crystal  system  theory  remark  lowest-energy charge state throughout the monolayer MoS2 gap [e]
near-interface V_O, amorphous HfO2 on 1L MoS2  1.1 Å from interface 1 in a-HfO2, coordinated by 2 Hf  r2SCAN+rVV10  one site in one model; shallow levels aren't counted; the defect moves or rebonds away from this site; a lower structure may be missing  2